{"formula": "K₃ClI₂", "sg": "#164", "case": "biaxially strained by -2.4% in the (112̄0) plane", "xc": "GGA-PBEsol", "minimum optical phonon frequency ω_min at the Γ point (imaginary modes negative) [cm⁻¹]": 45.14, "mean high-frequency relative permittivity": 2.853, "directionally averaged long-wavelength refractive index": 1.689}
{"formula": "NaTl-type LiCd", "sg": "Fd-3m", "xc": "GGA-PBEsol", "minimum optical phonon frequency ω_min at the Γ point (imaginary modes negative) [cm⁻¹]": 119.6}
{"formula": "palladium silicide (Pd₂Si)", "sg": "#225", "case": "+1.5% biaxial strain parallel to (001), zero out-of-plane strain", "xc": "PET-OMat-S (machine-learned potential)", "minimum optical phonon frequency ω_min at the Γ point (imaginary modes negative) [cm⁻¹]": 168.1}
{"formula": "hafnium nitride (HfN)", "sg": "#194", "case": "+2.4% [0001] uniaxial strain", "xc": "MACE-MPA-0 (machine-learned potential)", "minimum optical phonon frequency ω_min at the Γ point (imaginary modes negative) [cm⁻¹]": 110.2}
{"formula": "Zn2SSe", "sg": "P3m1", "xc": "PET-MAD-S 1.6 (machine-learned potential)", "minimum optical phonon frequency ω_min at the Γ point (imaginary modes negative) [cm⁻¹]": 62.23}
{"formula": "Hf₃WCN₃", "sg": "#99", "xc": "PET-OMAD-S (machine-learned potential)", "minimum optical phonon frequency ω_min at the Γ point (imaginary modes negative) [cm⁻¹]": 67.36}
{"formula": "strontium hafnium selenide (SrHfSe₃)", "sg": "#221", "xc": "GGA-PBE", "minimum optical phonon frequency ω_min at the Γ point (imaginary modes negative) [cm⁻¹]": -61.84}
{"formula": "Ba₂LaNi₃O₇", "sg": "#47", "xc": "PET-OMat-S (machine-learned potential)", "minimum optical phonon frequency ω_min at the Γ point (imaginary modes negative) [cm⁻¹]": 56.05}
{"formula": "Al₄P₂BiSb", "sg": "#25", "case": "+1.2% [010] uniaxial strain", "xc": "GGA-PBEsol", "minimum optical phonon frequency ω_min at the Γ point (imaginary modes negative) [cm⁻¹]": 44.23}
{"formula": "InAl₅As₆", "sg": "#25", "xc": "SevenNet-0 (machine-learned potential)", "minimum optical phonon frequency ω_min at the Γ point (imaginary modes negative) [cm⁻¹]": 51.74}
{"formula": "Ag₂CuAl", "sg": "#123", "case": "under an applied pressure of 4 GPa", "xc": "GGA-PBEsol", "minimum optical phonon frequency ω_min at the Γ point (imaginary modes negative) [cm⁻¹]": 104.0}
{"formula": "rock salt silver chloride", "sg": "#225", "case": "biaxially strained by -1% in the (111) plane", "xc": "GGA-PBE", "minimum optical phonon frequency ω_min at the Γ point (imaginary modes negative) [cm⁻¹]": 92.29, "mean high-frequency relative permittivity": 4.966, "directionally averaged long-wavelength refractive index": 2.228, "birefringence n_∥ − n_⊥ relative to the optic axis": 0.018, "measured": "unstrained AgCl (Fm-3m): electronic permittivity = 3.9, refractive index = 2.07 (printed as n_e)"}
{"formula": "ordered Ge₀.₁₂₅Si₀.₈₇₅", "sg": "#6", "case": "+1.2% [001] uniaxial strain", "xc": "Tersoff (force field)", "minimum optical phonon frequency ω_min at the Γ point (imaginary modes negative) [cm⁻¹]": 136.7}
{"formula": "Ta₂Cl", "sg": "#12", "xc": "GGA-PBEsol", "minimum optical phonon frequency ω_min at the Γ point (imaginary modes negative) [cm⁻¹]": -104.2}
{"formula": "ordered Ga₀.₄Al₀.₆As", "sg": "#119", "case": "+1.6% biaxial strain parallel to (001), zero out-of-plane strain", "xc": "GGA-PBE", "minimum optical phonon frequency ω_min at the Γ point (imaginary modes negative) [cm⁻¹]": 58.27}
{"formula": "Li₆NBr₃", "sg": "#225", "xc": "SevenNet-0 (machine-learned potential)", "minimum optical phonon frequency ω_min at the Γ point (imaginary modes negative) [cm⁻¹]": -133.9}
{"formula": "rock salt zirconium nitride", "sg": "#225", "case": "biaxially strained by +1.2% in the (001) plane", "xc": "PET-MAD-S 1.6 (machine-learned potential)", "minimum optical phonon frequency ω_min at the Γ point (imaginary modes negative) [cm⁻¹]": 443.5}
{"formula": "Na₂HgO₂", "sg": "#139", "xc": "GGA-PBE", "minimum optical phonon frequency ω_min at the Γ point (imaginary modes negative) [cm⁻¹]": 106.0}
{"formula": "ordered Si₀.₅Ge₀.₅", "sg": "#156", "case": "+3.6% [112̄0] uniaxial strain", "xc": "GGA-PBEsol", "minimum optical phonon frequency ω_min at the Γ point (imaginary modes negative) [cm⁻¹]": 52.55}
{"formula": "Ca2BiTaO6", "sg": "P4/mmm", "xc": "BLYP", "minimum optical phonon frequency ω_min at the Γ point (imaginary modes negative) [cm⁻¹]": -254.6}
{"formula": "Pb₃Sc₂O₅F₂", "sg": "#139", "xc": "GGA-PBEsol", "minimum optical phonon frequency ω_min at the Γ point (imaginary modes negative) [cm⁻¹]": -106.3}
{"formula": "L10 AuAg", "sg": "P4/mmm", "case": "+1.5% uniaxial strain along [100]", "xc": "EAM (force field)", "minimum optical phonon frequency ω_min at the Γ point (imaginary modes negative) [cm⁻¹]": 99.69}
{"formula": "GeTiSe₄", "sg": "#65", "xc": "GGA-PBE", "minimum optical phonon frequency ω_min at the Γ point (imaginary modes negative) [cm⁻¹]": -54.70}
{"formula": "MgBi2TiS6", "sg": "R3", "xc": "GGA-PBEsol", "minimum optical phonon frequency ω_min at the Γ point (imaginary modes negative) [cm⁻¹]": 58.12}
{"formula": "indium monosulfide (InS)", "case": "freestanding sheet", "xc": "CHGNet 0.3.0 (machine-learned potential)", "minimum optical phonon frequency ω_min at the Γ point (imaginary modes negative) [cm⁻¹]": 16.46}
{"formula": "InWO₃", "sg": "#221", "case": "ε = +1.5% along [001], all other strain components zero", "xc": "PET-OMat-S (machine-learned potential)", "minimum optical phonon frequency ω_min at the Γ point (imaginary modes negative) [cm⁻¹]": 84.71}
{"formula": "KLaTi₂O₆", "sg": "#123", "xc": "r²SCAN", "minimum optical phonon frequency ω_min at the Γ point (imaginary modes negative) [cm⁻¹]": -52.86}
{"formula": "ordered Mg₀.₅Hg₀.₅Se₀.₅Te₀.₅", "sg": "#160", "xc": "GGA-PBEsol", "minimum optical phonon frequency ω_min at the Γ point (imaginary modes negative) [cm⁻¹]": 30.00}
{"formula": "WSSe", "case": "sheet, +3% biaxial strain in its plane", "xc": "Stillinger-Weber (force field)", "minimum optical phonon frequency ω_min at the Γ point (imaginary modes negative) [cm⁻¹]": 200.7}
{"formula": "ordered Sn₀.₅Ge₀.₅Se₂", "sg": "#82", "xc": "GGA-PBE", "minimum optical phonon frequency ω_min at the Γ point (imaginary modes negative) [cm⁻¹]": 40.67, "mean high-frequency relative permittivity": 6.988, "directionally averaged long-wavelength refractive index": 2.643}
{"formula": "ordered Mg₀.₅Zn₀.₅Cl₂", "sg": "#10", "xc": "PBE+D3(BJ)", "minimum optical phonon frequency ω_min at the Γ point (imaginary modes negative) [cm⁻¹]": 81.54, "mean high-frequency relative permittivity": 3.226, "directionally averaged long-wavelength refractive index": 1.796}
{"formula": "hafnium silicate (HfSiO₄)", "sg": "#65", "xc": "PET-OMat-S+D3(BJ) (machine-learned potential)", "minimum optical phonon frequency ω_min at the Γ point (imaginary modes negative) [cm⁻¹]": 135.3}